First-principles data

* tungsten mononitride (space group Pm3̄m, #221), gallium impurity atoms dissolved, rich limits set by the pure elements or spontaneous vacancies, ignoring other compounds: r²SCAN (remark: not checked against measurements) equilibrium activation energy of diffusion as an interstitial, from its most stable site (W-rich) 5.63 eV, equilibrium activation energy of diffusion as an interstitial, from its most stable site (N-rich) 5.63 eV
* molybdenum monocarbide (space group P6̄m2, #187), vanadium impurity atoms dissolved, rich limits set by the pure elements or spontaneous vacancies, ignoring other compounds: optB86b-vdW on r2SCAN geometries (remark: not checked against measurements) equilibrium activation energy of diffusion as an interstitial, from its most stable site (Mo-rich) 7.90 eV, equilibrium activation energy of diffusion as an interstitial, from its most stable site (C-rich) 8.35 eV
* iridium(IV) oxide (space group P4₂/mnm, #136), palladium impurity atoms dissolved, rich limits set by the pure elements or spontaneous vacancies, ignoring other compounds: PBEsol on r2SCAN geometries (remark: not checked against measurements) equilibrium activation energy of diffusion as an interstitial, from its most stable site (Ir-rich) 4.19 eV, equilibrium activation energy of diffusion as an interstitial, from its most stable site (O-rich) 6.84 eV
* zirconium disilicide (space group Cmcm, #63), vanadium impurity atoms dissolved, rich limits set by the pure elements or spontaneous vacancies, ignoring other compounds: PBEsol on r2SCAN geometries (remark: not checked against measurements) equilibrium activation energy of diffusion as an interstitial, from its most stable site (Zr-rich) 3.69 eV, equilibrium activation energy of diffusion as an interstitial, from its most stable site (Si-rich) 4.35 eV
* tantalum(III) nitride (space group P6̄m2, #187), platinum impurity atoms dissolved, rich limits set by the pure elements or spontaneous vacancies, ignoring other compounds: optB86b-vdW on r2SCAN geometries (remark: not checked against measurements; this route is in doubt) equilibrium activation energy of diffusion as an interstitial, from its most stable site (Ta-rich) 10.01 eV, equilibrium activation energy of diffusion as an interstitial, from its most stable site (N-rich) 12.67 eV
* titanium monosilicide (space group Pnma, #62), tin impurity atoms dissolved, rich limits set by the pure elements or spontaneous vacancies, ignoring other compounds: r²SCAN (remark: not checked against measurements) equilibrium activation energy of diffusion as an interstitial, from its most stable site (Ti-rich) 7.83 eV, equilibrium activation energy of diffusion as an interstitial, from its most stable site (Si-rich) 6.22 eV
* dipalladium silicide (space group P6̄2m, #189), sodium impurity atoms dissolved, rich limits set by the pure elements or spontaneous vacancies, ignoring other compounds: PBEsol on r2SCAN geometries (remark: not checked against measurements) equilibrium activation energy of diffusion as an interstitial, from its most stable site (Pd-rich) 4.04 eV, equilibrium activation energy of diffusion as an interstitial, from its most stable site (Si-rich) 4.20 eV